Computed values

Task: estimate the LAK with a full core hole on r²SCAN geometries result for an O atom (neighbours Zn at 1.94 Å (which has 4 O), In at 2.07 Å (6 O), In at 2.18 Å (6 O), In at 2.34 Å (6 O); 3.59 Å from the defect) at an O vacancy (charge +2; the missing O was bonded to 2 Ga and 1 Zn; nearest metals Zn at 1.9 Å, Ga at 2.1 Å, Ga at 2.7 Å, In at 3.6 Å and Ga at 3.8 Å) in amorphous-phase InGaZnO4 (1 eV broadening, energy scale calibrated to ZnO's measured peak) (remark: such values missed their lab check; a learned potential made the glass; includes a lasting rearrangement of the glass).
Answer: onset of the O K-edge absorption (where the cross-section reaches 0.25 Mb) 531.64 eV, centroid of the O K-edge absorption (over 528 to 548 eV) 538.60 eV, peak energy of the O K-edge absorption (1st of 4 peaks) 533.5 eV, peak energy of the O K-edge absorption (2nd of 4 peaks) 537.5 eV, peak energy of the O K-edge absorption (3rd of 4 peaks) 540.4 eV and peak energy of the O K-edge absorption (4th of 4 peaks) 546.5 eV

Q: What does r²SCAN give for SiO2 (silicon(IV) oxide) (P3121, no. 152) (α-quartz structure, in tension along [0001], other stresses relaxed) (remark: past the peak, where the crystal may have given way; past the first instability in r2SCAN)?
A: The volume change (at 48.8% tensile strain) is 17.6 %.